Calculated properties

compound; system; theory; remark; result
bare Ru(0001); reaction Et2S2 → C2H5S* + C2H5S* (Et2S2 = diethyl disulfide), 1.01 nm² cell, gas at 10 Pa; transition-state theory on r²SCAN+rVV10; "this method missed its lab check on sticking probabilities; an upper limit; no saddle was found"; log10 of the reaction probability per collision (250 °C) 0.0
otherwise H-covered Si(001) with a (2×1) reconstruction; "reaction GaCl3(g) → GaCl2* + Cl* (dissociative adsorption; GaCl2 goes to the Ge atom and Cl to the Si atom) at the two atoms of one dimer (bare Si and bare Ge), 2.36 nm² slab cell"; r²SCAN+rVV10; not checked against measurements; reaction energy (from the separated reactants to the product) -2.63 eV